Calculations on LaMgZn11 (space group No. 12) with r2SCAN meta-GGA yield an unscreened intraband plasma energy of 5.22 eV, a lowest of the three principal unscreened plasma energies of 4.56 eV, a lowest plasmon energy of 12.16 eV, a plasmonic figure of merit −ε′/ε″ at 633 nm of 0.48, a solar absorptivity of the opaque material of 28 % and a daylight transmittance of a 10 nm film of 12 %.
With r²SCAN+rVV10, we obtain for Fr2NaAt (space group No. 123) a DOS at EF with SOC of 0.32 per eV per atom.
With r2SCAN meta-GGA, we obtain for CuHf2S4 (space group No. 227) an absorption cross section per particle volume (C_abs/V) for a small sphere immersed in water, 400 to 700 nm of 14 μm²/μm³ and an absorption cross section per particle volume (C_abs/V) for a small sphere immersed in water, 700 to 1350 nm of 11 μm²/μm³.
With r2SCAN meta-GGA, we obtain for VMn2Ir (space group No. 225) a DOS at EF with SOC of 0.49 per eV per atom and a cohesion energy calculated with SO coupling of 4.80 eV per atom.
With r²SCAN+rVV10, we obtain for Ba2ScSb2 (space group No. 72) a formation enthalpy of -1.2 eV per atom.
With r2SCAN meta-GGA, we obtain for Ca2Ir3Ge (space group No. 166) a formation enthalpy of -0.6 eV per atom.
Calculations on Rb2CuBrCl3 (space group No. 41) with r²SCAN+U+rVV10 yield an average spin moment per Cu atom including induced moments of 1 μ_B.
With r²SCAN+U shifted to the HSE06 gap, we obtain for NiFeNbO4F2 (space group Pm) an optical absorption edge at 1 μm⁻¹ (direct transitions only) of 3.49 eV, a calculated absorption onset energy minus bandgap of 0.21 eV, an optical absorption edge at 10 μm⁻¹ (direct transitions only) of 3.97 eV, an α_direct at λ = 589 nm of 0.00 per μm and a theoretical maximum power conversion efficiency of a 0.5 μm thick solar cell from direct absorption of 1.5 %.